First-principles data

## tetragonal TiSb₂ (110)/tetragonal NdOCl (001)
r2SCAN+rVV10 with HSE06 band edges results
remark: this method failed a lab check: a barrier's change between two metals on one substrate; 4f levels left out
n-SBH: 1.72 eV
p-SBH: 4.22 eV